First-principles data

Sn5Pb4Si (R3m)
functional: PBEsol
electronic density of states near the Fermi level (within about 0.2 eV): 0.212 states/eV per atom

NZr (No. 189), +2.4% biaxial strain in the (0001) plane
functional: HSE06
electronic density of states near the Fermi level (within about 0.2 eV): 0.606 states/eV per atom
energy relative to the unstrained structure: 19.59 meV/atom
direction-averaged in-plane stress σip (positive for tension): 9.679 GPa